Computed values

1. Hf4CN3 (space group C2/m), started as C2/m (form 2): r²SCAN+rVV10 (remark: doubtful: it includes the strain energy of another functional's geometry) energy relative to the C2/m (form 1) structure -6.35 meV/atom
2. BiI (space group F-43m, #216): DFT (LDA) (remark: doubtful: it includes the strain energy of another functional's geometry) energy relative to the C2/m (form 1) structure 883.9 meV/atom
3. AuSe (space group P6$_3$mc, #186): r²SCAN+rVV10 (remark: doubtful: it includes the strain energy of another functional's geometry) energy relative to the C2/m (form 1) structure 255.8 meV/atom